Simulation summary

According to PBEsol+D3, the (010) surface of CaMgC4 in Cm (5.5 Å film) has a CBM depth below vacuum of 3.5 eV. At the DFT (PBEsol) level, the (11-20) face of Ga2AlPAs2 in P3m1 (8.0 Å thick) shows a CBM depth below vacuum of 4.2 eV. At the AM05 level, the (100) face of TiTaGeSi3 in C2 (6.3 Å thick) shows a density of electronic states g(E) within roughly 0.2 eV on either side of the Fermi level of 0.573 states/eV per atom. According to PW91, neutral interstitial Sn (Sn_i) in Mg2SnSiN4 in I-4 (32-atom supercell, referenced to the pure elements) (remark: doubtful: it includes the strain energy of another functional's geometry) has an energy of formation of 8.6 eV.